Computed values

DFT (r2SCAN) run on Bi2ScSbTe6, free-standing 2D crystal finished: hole mass (harmonic mean over directions) = 0.933 m_e
GLLB-SC run on YInSe2Cl2, sheet finished: hole mass (harmonic mean over directions) = 0.994 m_e
SCAN run on rhombohedral Au3AsSe3 (R3c) finished: energy of formation = -0.09 eV/atom
WC run on tetragonal sodium rhenate(VII) (NaReO4) (I4_1/a), (001) biaxial strain, ε = +1.2% finished: calculated band gap = 3.56 eV
MACE-MPA-0 (machine-learned potential) run on tetragonal SnWO5 (I4mm) (remark: without LO-TO splitting) finished: top optical phonon = 929 cm-1
DFT-PBEsol run on anti-CdI2-type tungsten semicarbide, (0001) biaxial strain, ε = -1.6% finished: volume = 12.1 Å³/atom
DFT-PBE run on BaCaSn2O6 (P4/mmm) (remark: without LO-TO splitting) finished: top optical phonon = 757 cm-1
DFT-PBE run on trigonal GaVCSi (P3m1) finished: density of states within about 0.2 eV of the Fermi level = 0.619 states/eV per atom, mean Fermi velocity = 2.744 10⁵ m/s, spin polarisation near the Fermi level = 38.86 %, largest spin moment on one atom = 0.438 μB